According to HSE06 at r2SCAN's lattice, substitutional Si on the Zr site in monoclinic zirconium dioxide (defect charge -1, C1 point symmetry) has an interatomic distance d_Si–O from the defect Si, averaged over 3 adjacent O atoms of 1.668 Å.